With r2SCAN, we obtain for Br_O in cubic strontium titanium oxide (Pm-3m, no. 221) (1/24 substitution) a substitution energy E_sub of 6.12 eV.
With r2SCAN, we obtain for TiWNi2Si2 (P21/m, no. 11) a lattice parameter a of 6.084 angstrom, a lattice parameter b of 3.620 angstrom and a cell length c of 6.929 angstrom.
Calculations on BaYCo4P4 (P4/mmm, no. 123) with PBEsol yield a V/N of 15.1 Å³/atom.
Calculations on a (10-10) film of FeGa2Al6 (about 12 Å thick (on the ordered crystal's own axes)) with r2SCAN (remark: doubtful) yield an E_vac − E_F of 4.29 eV.